DFT results

FePd2Ni6 (space group C2/m), (010) surface, 5.3 Å film
functional: HSE
density of states within about 0.2 eV of the Fermi level: 0.240 states/eV per atom
spin polarisation near the Fermi level: -4.25 %
largest spin moment on one atom: 3.507 μB

tetragonal calcium rhodium indium antimonide (Ca2Rh4InSb3) (space group P-4m2), neutral V_{Sb} (5-fold site), 30-atom supercell, referenced to the pure elements
functional: r²SCAN+SOC
remark: doubtful: it includes the strain energy of another functional's geometry
formation energy: 3.72 eV

monoclinic Y3FeAg intermetallic (space group P21/m), (010) face, 5.7 Å slab
functional: vdW-DF2
work function: 2.43 eV

Al2In2AsSb3 (space group C2)
functional: GGA-PBEsol
calculated band gap: 0.41 eV